Cs2RuCl6 (I4/mmm)
functional: r2SCAN+rVV10
density: 3.71 g/cm³
energy above competing phases: -98 meV/atom
cohesive energy: 3.41 eV/atom

MnPdP (P-62m)
functional: r²SCAN
magnetic moment: 0.00 μB/atom

CsNdZnTe3 (Cmcm)
functional: PBE
remark: 4f levels left out
calculated band gap: 1.37 eV

UTa2C2 (P-3m1)
functional: r²SCAN
volume: 14.2 Å³/atom